formula, symmetry, system, functional, result
CrPdO2, C2/m, "(001)-plane biaxial strain: +2%, cell clamped out of plane", PBEsol, mean distance to the nearest neighbour 1.981 Å; shortest distance from O to its first shell of neighbours 1.970 Å; longest distance from O to its first shell of neighbours 2.015 Å
BiSbS3, C2, "(100)-plane biaxial strain: +3.6%, cell clamped out of plane", PBE, mean distance to the nearest neighbour 2.536 Å; shortest distance from Bi to its first shell of neighbours 2.611 Å; longest distance from Bi to its first shell of neighbours 2.638 Å
Cs2SiSe3, C2/m, "+5.4% shear, axes [001] and [010]", PBEsol, mean distance to the nearest neighbour 2.691 Å; shortest distance from Cs to its first shell of neighbours 3.530 Å; longest distance from Cs to its first shell of neighbours 4.057 Å
ZnCu2Ni, P4/mmm, "uniaxial [001] strain of +3%, laterally clamped", PBE, mean distance to the nearest neighbour 2.547 Å; shortest distance from Ni to its first shell of neighbours 2.547 Å; longest distance from Ni to its first shell of neighbours 2.624 Å